First-principles data

Q: What does r2SCAN+rVV10 give for CsEuI3 (space group Pnma)?
A: The largest atom-resolved magnetic moment is 6.93 μ_B, the magnetic polarization J is 0.34 T and the energy gain of the FM state over the most stable alternative spin configuration is 0.0 meV per magnetic atom.